Simulation summary

PBEsol predicts that Si: the Si(001) surface with 1 C, 2 Si and 2 H added, structure 643c9d has a relative energy (starting structure = 0) of 0.06 eV.